Simulation summary

Compound; Space group; Functional; Result
InCu₂Mg₂; C2/m; DFT (r2SCAN); "absorption of a small sphere in water (400 to 700 nm) 13 μm²/μm³; absorption of a small sphere in water (700 to 1350 nm) 3.7 μm²/μm³"
Ga₇NiLa₂; I4₁md; DFT (r2SCAN); "plasma frequency 3.48 eV; rms Fermi velocity 6.17 ×10⁵ m/s; resistivity times mean free path 27.1 ×10⁻¹⁶ Ω m²; lowest plasma frequency 3.36 eV; highest plasma frequency 3.54 eV; resistivity times mean free path along best axis 26.5 ×10⁻¹⁶ Ω m²"
Cs₃ScAs₂O₈; P-3m1; DFT (r2SCAN); electron effective mass 0.70 m_e
TaInF₆; P1; DFT (r2SCAN); "field gradient Vzz (In) 2.27 ×10²¹ V/m²; field gradient's asymmetry (In) 0.20; quadrupole coupling size (In) 42.3 MHz; highest NQR line (In) 7.02 MHz; field gradient Vzz (Ta) -4.46 ×10²¹ V/m²; field gradient's asymmetry (Ta) 0.16"
Sn₂Au₂PtGe₂; C2/m; DFT (r2SCAN); "field gradient Vzz (Sn) 18.5 ×10²¹ V/m²; field gradient's asymmetry (Sn) 0.40; field gradient Vzz (Ge) -6.46 ×10²¹ V/m²; field gradient's asymmetry (Ge) 0.57; quadrupole coupling size (Ge) 30.6 MHz; highest NQR line (Ge) 4.97 MHz"
antiperovskite AlLa₃N; -; r2SCAN+rVV10; "permittivity at 633 nm (ε1) -8.5; permittivity at 633 nm (ε2) 18"
In₂Au₆Ca; C2/m; DFT (r2SCAN); "reflectance (450 nm) 67 %; reflectance (550 nm) 70 %; reflectance (633 nm) 72 %; reflectance (650 nm) 71 %"
AgSr₂As; Amm2; r2SCAN+rVV10; "sunlight absorbed by an opaque piece 63 %; daylight through a 10 nm film 36 %; width of hyperbolic range 0.00 eV; mean interband ε2 from 800 to 2500 nm 8.0"
LaZrTi; P4/nmm; DFT (r2SCAN); "quadrupole coupling size (Zr) 7.95 MHz; highest NQR line (Zr) 2.39 MHz; field gradient Vzz (Ti) 3.00 ×10²¹ V/m²; field gradient's asymmetry (Ti) 0.00; quadrupole coupling size (Ti) 17.9 MHz; highest NQR line (Ti) 3.84 MHz"
double perovskite OsBa₂NaO₆; -; DFT (r2SCAN); "log moment slope with log volume 0.07; hydrostatic bulk modulus 94.0 GPa"
CoNiCa₂O₆; I4/m; r2SCAN+U; "magnetisation 0.34 T; spin polarisation at Fermi level 100 %"
FeYSi₃; I4mm; DFT (r2SCAN); "nearest neighbours (Fe–Si) 2.19 Å; nearest neighbours (Y–Si) 2.93 Å"